DFT results

When ordered PtS0.5Se0.5Te (P3m1) is calculated with DFT (PBEsol) (remark: doubtful: it includes the strain energy of another functional's geometry), the ΔE_f is -0.30 eV per atom. We ran PBE+D3(BJ) on a (100) slab of ordered Ga0.6Al0.4Sb (I-4m2) (6.6 Å film) (remark: doubtful: it includes the strain energy of another functional's geometry) and found that its surface energy γ is 0.74 J/m2. We ran SevenNet-0 (machine-learned potential) on a (10-10) slab of Ti3CN2 (P-3m1) (10.5 Å film) and found that its surface energy γ is 2.74 J/m2. We ran PET-OMat-S+D3(BJ) (machine-learned potential) on a (100) slab of ordered AgIn0.5Ga0.5Se2 (I-4) (9.0 Å film) and found that its surface energy γ is 0.73 J/m2. We ran DFT (PBE) on phosphorus substituting for selenium in ordered SnS1.25Se0.5Te0.25 (Cm) (1 in 4) and found that its cell length a is 13.15 Å, its b is 7.649 Å, its unit-cell parameter c is 7.624 Å, its average of the 3 shortest interatomic distances from the doping site is 2.639 Å and its relative change in volume per atom is -1.995 %. When a 2D sheet of HfSSe (P63mc) (1 layer) is calculated with vdW-DF-cx (remark: doubtful), the electron affinity is 5.68 eV. We ran DFT (PBE) on Cd12Se9TeS2 (Cm) and found that its mass density is 5.253 g/cm3, its mean NN distance is 2.652 Å, its cell length a is 16.18 Å, its b is 13.14 Å, its unit-cell parameter c is 7.580 Å and its conventional unit-cell parameter β is 117.9 deg. When InAlO3 (R3c) is calculated with DFT-LDA, the lowest optical-branch frequency at the BZ center (negative for an imaginary mode) is 150.0 cm⁻¹ and the mean high-frequency relative permittivity is 4.132. We ran DFT (PBEsol) on InAlSe3 (Cc) and found that its calculated bandgap energy is 1.10 eV. When the (11-20) surface of MgZnSe2 (R3m) (8.2 Å film) is calculated with HSE06@PBE, the ionization potential (IP) is 6.63 eV. We ran r2SCAN meta-GGA on Li3InCo2O6 (C2/m) (remark: doubtful) and found that its hole effective mass m_h* harmonically averaged over directions is 3.946 m_e. When NiCuSe2S2 (P2/m) is calculated with DFT (PBEsol), the ΔE_f is -0.21 eV per atom. We ran LDA (VWN) on a 2D sheet of CdI2-type iron(II) bromide (P-3m1) (2 layers) and found that its near-Fermi-level density of states (DOS, window half-width ≈ 0.2 eV) is 1.013 states/eV per atom, its electron spin polarization in an energy window around E_F is -100 % and its largest local spin magnetic moment μ_spin is 3.452 μ_B. In the lab, the (110) surface of GaAs (F-43m) shows a surface energy of 0.76 J/m² (single crystal, (110) face, double cantilever beam). When a (110) slab of zinc-blende gallium arsenide (F-43m) (12.1 Å film) is calculated with rev-vdW-DF2 (remark: doubtful: it includes the strain energy of another functional's geometry), the surface energy γ is 0.74 J/m2. We ran vdW-DF-C09 on a 2D sheet of ordered Sn0.75Ge0.25SSe (P3m1) (2 layers) and found that its hole effective mass m_h* harmonically averaged over directions is 0.499 m_e. When a (100) slab of PtNiGeSi (Pmn21) (5.3 Å film) is calculated with DFT (PBEsol), the mean NN distance is 2.317 Å, the distance between the top and bottom atomic planes of the slab is 3.568 Å and the shortest nearest-neighbor distance is 2.227 Å.